Simulation summary

DFT (r2SCAN) predicts that CsRbCd2SbAs (Amm2) has a relative energy vs. Imm2 ordering of -3.649 meV atom⁻¹.
r2SCAN+rVV10 predicts that SiSb4Se7 (P-3m1) has an incompressibility of 38 GPa.
HISS gives C14H4S12 (P-1) (at p = 4 GPa) a calculated energy band gap of 1.94 eV.
hybrid DFT (HSE06) predicts that Zr2Mo2CrC5 (R3m) (ε_[0001] = -2%, uniaxial) has a calculated energy band gap of 0.00 eV.